* Mg4ZnO5 (I4/m): r²SCAN+D3(BJ) (remark: without LO-TO splitting) maximum zone-center phonon frequency (no LO-TO splitting) 549 cm^-1
* YCu2GeAs (I4mm), with the lattice vectors of YRu2GeAs: HSE06 hybrid DFT (remark: without LO-TO splitting) maximum zone-center phonon frequency (no LO-TO splitting) 284 cm^-1